Bi3Sb2Te2 [C2/m] by PET-OMAD-S (machine-learned potential) (remark: without LO-TO splitting) → highest-frequency Γ mode without LO–TO splitting 139 cm^-1
NiCo₃Ti₂Si₄ [C222, #21] by PBEsol (remark: without LO-TO splitting) → highest-frequency Γ mode without LO–TO splitting 561 cm^-1
FeCaSrGeO₆ [F4̄3m, #216] by CHGNet 0.3.0 (machine-learned potential) (remark: without LO-TO splitting) → highest-frequency Γ mode without LO–TO splitting 741 cm^-1
CrFe₂ZnO₆ [R3, #146] by MACE-MPA-0 (machine-learned potential) (remark: without LO-TO splitting) → highest-frequency Γ mode without LO–TO splitting 517 cm^-1
InZnKCl₆ [P312, #149] by optPBE-vdW (remark: without LO-TO splitting) → highest-frequency Γ mode without LO–TO splitting 262 cm^-1
Al₃Lu₂P₃S₃ [Pmm2, #25] by PET-OMat-S (machine-learned potential) (remark: without LO-TO splitting) → highest-frequency Γ mode without LO–TO splitting 438 cm^-1
Pt₂YP₂ [P4/nmm, #129] by SevenNet-l3i5 (machine-learned potential) (remark: without LO-TO splitting) → highest-frequency Γ mode without LO–TO splitting 329 cm^-1
VCr₂CdO₆ [R3, #146] by r2SCAN (remark: without LO-TO splitting) → highest-frequency Γ mode without LO–TO splitting 644 cm^-1